We ran r2SCAN molecular dynamics on the recoil ejection of S from the surface of clean Cu(111) + 1.5 S/nm² (outward normal impulse on an outermost sulfur atom bound to the surface via 3 copper neighbors, 0.66 nm² simulation cell at 0 K) (remark: this method missed its lab check on differences between elements' cohesive energies) and found that its recoil energy threshold is 4.87 eV and its threshold recoil energy normalized to the frozen-atom removal energy is 1.06.
When the recoil ejection of Hf from the surface of surface of amorphous HfO2, initially bare, where 0.8 O per nm² are each replaced by 2 Cl (kick along the outward normal to Hf, 5 Hf-O and 1 Hf-Cl bonds to the surface, 1.50 Å below the highest atom, 1.19 nm² cell at 0 K) is calculated with r2SCAN molecular dynamics (remark: not checked against measurements; may be off, as the trajectory didn't conserve energy well; it passes close to another atom; a learned potential made the glass), the threshold kick energy for the Hf to escape as HfClO2 is 18.6 eV.
We ran r2SCAN molecular dynamics on the recoil ejection of F from the surface of clean Ge(100)-p(2×2) buckled-dimer surface after addition of 6.3 F atoms per nm² (outermost F atom with 1 F-Ge bond to the surface, recoil along the outward surface normal, 1.28 nm² cell, 0 K) (remark: this method missed its lab check on differences between elements' cohesive energies) and found that its recoil energy threshold is 5.09 eV and its threshold recoil energy normalized to the frozen-atom removal energy is 1.09.